| crystal | case | method | remark | defect level (0/-1) above E_V of a-InGaZn4O7 [eV] |
|---|---|---|---|---|
| defect complex of an oxygen vacancy and an added nitrogen atom near the a-HfO2/a-InGaZn4O7 heterointerface | in the amorphous InGaZn4O7, 0.9 Å away from interface 2 | TASK | one site in one model; a metastable level in HSE06; the glass itself may hold the carrier; the same calculation in HSE06 missed its lab check | 0.83 |